First-principles data

Formula; Case; Theory; Result
gaseous Si(iPr)Cl2; name: dichloro(isopropyl)silicon; ωB97M-V without VV10//ωB97X-D3(BJ); dipole moment 2.24 D
gaseous MoO2Cl2(CO); -; PBE0-D3(BJ); "dipole moment 1.76 D; energy of the highest occupied molecular orbital -9.82 eV; calculated HOMO-LUMO separation 6.26 eV; zero-point vibrational correction 41.0 kJ/mol; standard-state entropy at 298 K 423 J/(mol K); ω of the strongest IR band (harmonic) 1031 cm-1"
gaseous GaMe2(NEt2); name: (diethylamido)dimethylgallium; ωB97M-V without VV10//ωB97X-D3(BJ); dipole moment 0.02 D
gaseous HfF3Cl; -; PBE0-D3(BJ); "dipole moment 0.04 D; energy of the highest occupied molecular orbital -10.06 eV; calculated HOMO-LUMO separation 9.00 eV; zero-point vibrational correction 18.9 kJ/mol; standard-state entropy at 298 K 350 J/(mol K); ω of the strongest IR band (harmonic) 665 cm-1"
gaseous Si(GeH3)F3; name: trifluoro(germyl)silane; ωB97M-V without VV10//ωB97X-D3(BJ); dipole moment 2.07 D
gaseous InMe(OAc); name: (acetato)(methyl)indium; ωB97M-V without VV10//ωB97X-D3(BJ); dipole moment 0.21 D
gaseous GeF(NH2)2; name: diamidofluorogermanium; ωB97M-V without VV10//ωB97X-D3(BJ); dipole moment 1.96 D
Nb + I system (two neutral atoms in free space); lowest state found, a positive value means I is the positive end of the dipole; scalar-relativistic r2SCAN; "electric dipole moment μ(r = 1.4 Å) 0.70 D; electric dipole moment μ(r = 1.5 Å) -0.45 D; electric dipole moment μ(r = 1.6 Å) -0.76 D; electric dipole moment μ(r = 1.8 Å) -1.24 D; electric dipole moment μ(r = 2 Å) -1.57 D; electric dipole moment μ(r = 2.2 Å) -2.04 D"